With RPBE//rev-vdW-DF2, we obtain for chd* → cyclo[CH2CHCHCHCHCH]* + H* over iridium (111) precovered with 2.9 CH2CHCH2 adsorbates per nm² (1.03 nm² cell, chd: 1,3-cyclohexadiene) (remark: the layer rearranges into a higher form than its reference, and a lower one may exist; the reactant is unbound in this method, so this means little) an activation barrier from the adsorbed reactant of 0.78 eV.

Calculations on the reaction Mo(CH3C(CH2)(CH3)N)((CH3)3CN)* → Mo((CH3)3CN)* + CH3C(CH2)(CH3)N* on Mo/Si-terminated tetragonal MoSi2(110) with optB88-vdW//rev-vdW-DF2 (remark: the same calculation in rev-vdW-DF2 missed its lab check) yield an activation barrier from the adsorbed reactant of 1.55 eV.